First-principles data

F in place of one Si atom 2.7 Å below the Si-terminated hexagonal MoSi2(10-11) surface, F shifts off the site during geometry optimization / RPBE on rescaled rev-vdW-DF2 geometries (remark: the same calculation in rev-vdW-DF2 missed its lab check on pure metals) / formation energy of substitutional F on the Si site relative to HF(g) − 1/2 H2(g) and Si(s): 3.18 eV / seg. energy (ref. like site at depth 4.5 Å, negative favors this site): -0.48 eV
Pca2₁ Hf0.5Zr0.5O2 with 3.12% Co on cation sites, compensated by vacancies on 1.56% of O sites, σ = 0, Zr16Hf15CoO63 SQS (one configuration), homogeneous P reversal through P4_2/nmc / HSE06 on r2SCAN+rVV10 geometries (remark: not checked against measurements) / activation barrier for ferroelectric switching: 46.1 meV per formula unit
wurtzite aluminum nitride (P63mc), Sb at the Al position (SbAl), defects of charge -2 at 1×10²⁰ cm⁻³, no scattering by free electrons or holes, mean over crystal directions / r2SCAN + T-matrix and Boltzmann transport (remark: this method missed its lab check on dopants that give free carriers; the defect's scattering is probably a little low) / kL (T = 200 K): 104 W/(m K) / kL (T = 400 K): 69.4 W/(m K) / kL (T = 600 K): 54.4 W/(m K)
hexagonal palladium silicide (Pd2Si) (P-62m), F bound to the Si vacancy, the lowest of the inequivalent Si sites, F next to 1 Si, host Si displaced off the lattice sites / r2SCAN+rVV10 on rescaled r2SCAN geometries (remark: not checked against measurements) / vacancy trapping energy of interstitial fluorine neglecting zero-point energy (positive when trapping is favorable): 0.77 eV / trapping energy of interstitial fluorine at the vacancy (positive if trapping is favourable, including r2SCAN zero-point energy): 0.78 eV
amorphous oxide of In and Zn in the atomic ratio 1:1, 36 Zn atoms, melt-quench model no. 1, without defects / r2SCAN with semicore states (remark: such values missed their lab check; a learned potential made the glass) / mean absolute ⁶⁷Zn NQCC (C_Q) over all Zn nuclei: 23.0 MHz / ⁶⁷Zn QCC C_Q (mean magnitude over the 33 atoms with oxygen coordination number 4): 23.0 MHz / ⁶⁷Zn QCC C_Q (mean magnitude over the 3 atoms with oxygen coordination number 5): 23.4 MHz
splitting of a free AsHF2 molecule into neutral AsHF and F fragments / ωB97M-V//ωB97X-D3(BJ) (remark: not checked against measurements) / bond dissociation energy (BDE) at 0 K: 4.61 eV
interstitial Cl in a non-crystalline In-Ga-Zn mixed oxide (In:Ga:Zn = 2:1:1 by moles of metal), at a site where it rests at charge -1 as a chloride ion, with Cl bonded to Zn at 2.34 Å, Zn at 2.37 Å, Ga at 2.69 Å, Fermi level at the conduction band minimum, against ½Cl2 / HSE06 (relaxed in HSE06) (remark: a learned potential made the glass; not checked against measurements; one site in one model) / energy of formation for charge state -1: -0.45 eV
Si0.5Ge0.5(100)-(2×1) slab whose dimer atoms each carry one H, C atom (in C12H15Ru; bonded to H, 2 C and Ru; one of 7 alike) of reacted (benzene)(1,3-cyclohexadiene)ruthenium (turned into C12H15Ru (with H from the slab, on Si)), adsorbed at an areal density of 0.82/nm² / PBEsol ΔSCF on r2SCAN+rVV10 geometries (remark: not checked against measurements; one random arrangement of the alloy; other products may be lower) / core-level C 1s binding-energy shift (relative to C bonded to H, 2 C and Ru in gaseous Ru(C6H6)(chd), 1.42, 1.43 and 2.13 Å from its heavy neighbours): -0.47 eV
amorphous oxide of In and Zn in the atomic ratio 1:3, Zn atom (bonded to 5 O; 3.64 Å from the defect) at an O vacancy holding one H (charge +1; as H on metal; the missing O was bonded to 1 In and 3 Zn; nearest metals Zn at 1.9 Å, Zn at 2.0 Å, In at 2.3 Å, Zn at 2.4 Å and Zn at 3.1 Å) / LAK on r2SCAN geometries (remark: such values missed their lab check; a learned potential made the glass) / QCC C_Q for Zn-67: 17.7 MHz
CH2 adsorbed on the Si-terminated Mo5Si3(110) surface / rev-vdW-DF2 (remark: this method missed its lab check) / formation energy w.r.t. CH4(g) + H2(g): 0.62 eV
wurtzite zinc oxide, Al at the Zn position (AlZn), charge state +1, free-carrier scattering neglected, defect concentration 1 × 10²⁰ cm⁻³, T = 300 K, RTA / r2SCAN + T-matrix and Boltzmann transport (remark: this method missed its lab check on dopants that give free carriers; the defect's scattering is probably a little low) / phonon frequency f_50 at 50% of the accumulated κph: 2.0 THz / phonon MFP at 50% thermal conductivity accumulation: 120 nm
isolated Te⁰–I⁰ atom pair, stationary Te atom bombarded by I at the stated lab energy, classical treatment, repulsive wall only, lowest state found / scalar-relativistic r2SCAN (remark: not checked against measurements) / nuclear stopping cross section per target atom at a projectile energy of 199 eV: 612 eV Å² / nuclear stopping cross section per target atom at a projectile energy of 598 eV: 1160 eV Å² / nuclear stopping cross section per target atom at a projectile energy of 1995 eV: 2160 eV Å² / nuclear stopping cross section per target atom at a projectile energy of 5984 eV: 3430 eV Å²